DFT results

orthorhombic Cu$_2$GaAlO$_4$ (Pnnm, orthorhombic)
functional: GGA-PBEsol
remark: without LO-TO splitting
maximum zone-center phonon frequency (no LO-TO splitting): 771 cm-1

tetragonal ordered Hf$_{0.75}$Ti$_{0.25}$N (I4/mmm, tetragonal)
functional: optB88-vdW
remark: doubtful: it includes the strain energy of another functional's geometry
formation energy from the elements: -2.07 eV atom⁻¹

rhombohedral Mg$_2$Pb$_3$S$_3$Se$_2$ (R-3m, rhombohedral), ε$_{biax}$ = -1% in the (10-10) plane
functional: r²SCAN
lowest optical-branch frequency at the BZ center (negative for an imaginary mode): 34.53 cm-1

Zr5RuAl4 (P4/mmm)
functional: MS-PBEl
DOS near E$_F$ (about ±0.2 eV): 0.697 states/eV per atom

rhombohedral BaSnTe$_2$ (R-3m, rhombohedral)
functional: PET-MAD-S 1.6 (machine-learned potential)
formation energy from the elements: -1.15 eV atom⁻¹

HfCr2 (Fd-3m)
functional: GGA-PBEsol
volume: 14.3 Å³/atom

tetragonal TiSnS$_4$ (I-4, tetragonal)
functional: mBEEF
formation energy from the elements: -0.79 eV atom⁻¹

tetragonal CaRhP (I4$_1$md, tetragonal)
functional: GGA-PBEsol
ρ$_{0λ}$ within the basal plane: 18.47 10⁻¹⁶ Ω m²
bulk resistivity × MFP, c direction: 32.86 10⁻¹⁶ Ω m²
Voigt-Reuss-Hill Poisson ratio ν$_{VRH}$: 0.344
longitudinal sound velocity v$_l$ (polycrystalline): 5.589 km/s
speed of sound (shear waves, polycrystal): 2.726 km/s
θ$_D$ from the mean sound velocity: 343.7 K